Q: What does DFT-r2SCAN give for TaCo5 [Cmmm]?
A: The mass density is 11.30 g/cm³, the average distance from each atom to its closest neighbor is 2.456 Å, the lattice parameter a is 3.555 Å, the length of lattice vector b is 11.00 Å, the cell length c is 3.576 Å and the average nearest-neighbor distance at the 12-coordinate Co site is 2.537 Å.

Task: estimate the DFT-r2SCAN result for BaMgSrTe3 [Cmcm].
Answer: mass density 4.671 g/cm³, average distance from each atom to its closest neighbor 3.011 Å, lattice parameter a 4.680 Å, length of lattice vector b 15.37 Å, cell length c 12.50 Å and average nearest-neighbor distance at the 6-coordinate Sr site 3.333 Å